Computed values

r2SCAN meta-GGA run on GaSc₂C MAX phase (10-10) finished: surface energy γ = 1.08 J/m²
r2SCAN meta-GGA run on hafnium (Hf) [No. 191], (11-21) surface finished: surface energy γ = 2.12 J/m²
r2SCAN meta-GGA run on GaNiTb (201) [No. 62], spin-restricted (remark: perhaps lowered by a distortion) finished: surface energy γ = 1.36 J/m²
r2SCAN meta-GGA run on lithium hexafluoroferrate(III) (Li₃FeF₆) [No. 148], (11-20) surface finished: surface energy γ = 0.38 J/m²
r2SCAN meta-GGA run on MnFe8 [R-3], (0001) surface finished: surface energy γ = 2.50 J/m²
r2SCAN+rVV10 run on Sc₅Sb₄S (001) [No. 87] finished: surface energy γ = 0.67 J/m²
r2SCAN meta-GGA run on Ga₂Ta₅C₃ (01-18) [No. 166] finished: surface energy γ = 2.38 J/m²
r2SCAN meta-GGA run on Ti₂MnMgO₆ (01-12) [No. 146] finished: surface energy γ = 1.26 J/m²
r2SCAN meta-GGA run on pyrochlore yttrium pyrogermanate (211) finished: surface energy γ = 1.54 J/m²
r2SCAN+rVV10 run on CdZn3O4 [P-43m], (211) surface finished: surface energy γ = 1.41 J/m²
r2SCAN meta-GGA run on Li2Cu3 [P-1], (001) surface finished: surface energy γ = 0.93 J/m²
r2SCAN meta-GGA run on Au₄Fe (301) [No. 87] finished: surface energy γ = 1.13 J/m²
r2SCAN meta-GGA run on NaLi3Sr2Cd12 [P-6m2], (10-11) surface finished: surface energy γ = 0.64 J/m²
r2SCAN+rVV10 run on SnGa₂CaAs₄ (100) [No. 121] finished: surface energy γ = 0.69 J/m²
r2SCAN meta-GGA run on Sc₆SbO₁₂ (21-31) [No. 148] finished: surface energy γ = 0.85 J/m²
r2SCAN meta-GGA run on dinickel germanide (Ni₂Ge) [No. 194], (10-13) surface, spin-restricted finished: surface energy γ = 1.57 J/m²